Computed values

At the HISS level, a regular C-C bond with added S near the interface of SiO2 on the polar faces of 4H-SiC (model 4) (1.1 Å into the 4H-SiC from interface 1, the Si face, (0001), of 4H-SiC against SiO2) (remark: one site in one model; a metastable level in HSE06; the defect moves or rebonds away from this site; the same calculation in HSE06 missed its lab check) shows an E(+2/+1) − EV in terms of the 4H-SiC valence band edge of 0.41 eV and an E(+1/0) − EV in terms of the 4H-SiC valence band edge of 0.43 eV.